Computed values

crystal  symmetry  case  functional  result
TiW  Cmmm, #65  +3% uniaxial strain along [010]  r2SCAN meta-GGA  cell volume per atom 16.2 Å^3/atom
Zr2Ag  I4/mmm, #139  at 4.5 GPa  DFT (PBEsol)  density of states within about 0.2 eV of the Fermi energy 0.686 states/eV per atom; ⟨v_F⟩ 4.098 10⁵ m/s; directionally averaged bare plasma frequency 4.478 eV; ab-plane unscreened plasma frequency 4.306 eV; ω_p ∥ c 4.803 eV; (ρλ)_avg over directions 12.41 10⁻¹⁶ Ω m²